When Sn$_{3}$MgS$_{2}$Se$_{2}$ (R3m) is calculated with DFT-r2SCAN, the density is 5.084 g/cm³, the mean distance to the nearest neighbour is 2.810 Å, the lattice constant a is 4.081 Å, the lattice constant c is 40.94 Å and the mean distance from the Sn site to its 6 nearest neighbours is 2.965 Å.
When RuScNaH$_{6}$ (F$\bar{4}$3m) is calculated with DFT-r2SCAN, the density is 3.812 g/cm³, the mean distance to the nearest neighbour is 1.841 Å, the lattice constant a is 6.731 Å and the mean distance from the Sc site to its 12 nearest neighbours is 2.380 Å.